Computed values

r²SCAN+rVV10 predicts that a surface Ti atom (bonded to 8 Si, and to O of the adsorbate; 0.1 Å above the adsorbate-free surface's top heavy atom) beside reacted W(CO)6 (split into C6O5W (on Si and Ti) and O (on Si and Ti)) on bare C54-TiSi2(001) (coverage 0.64 per nm²) (remark: the thin slab distorts; the surface is metastable, as it has a lower form; other products may be lower) has a length of the shortest titanium–silicon bond of 2.59 Å, a largest bonded Ti–Si distance of 2.85 Å and a substrate–adsorbate bond distance d(Ti–O) of 2.27 Å.